polar o-HfO2 with 6.25% of the cations replaced by Ti ((111) film at -3% biaxial strain, one quasi-random Hf30Ti2O64 cell, uniform polarization reversal with the polar and spacer layers swapping roles) was studied in r²SCAN (remark: the same calculation in r2SCAN+rVV10 missed its lab check; real films switch at far lower fields), where its intrinsic switching field from the maximum slope of the energy path, forward equals 18.6 MV/cm and its E_c,int from the path's maximum slope, backward direction equals 17.1 MV/cm.